Calculated properties

Crystal	Space group	Case	Functional	Remark	Result	measured
Sc4Au4CuAg3	I4mm, No. 107	-	r2SCAN+SOC	-	mean atomic volume 17.9 Å³/atom	-
MgHg4STe4	I-4m2, No. 119	-1.5% biaxial strain in the (001) plane	r2SCAN+D4	-	strain energy E_s 1.797 meV per atom; average of the two in-plane principal stresses (tension taken as positive) -0.594 GPa	-
AgBiTe2	R-3m	-	DFT (r2SCAN)	doubtful: so small a gap may close between the k-points	calculated VBM–CBM gap 0.10 eV	AgBiTe2 (rocksalt (B1), Fm-3m): band gap = 0.3 eV
Cd5S2Se3	I-4m2	-	optB88-vdW+U	-	calculated VBM–CBM gap 0.58 eV	-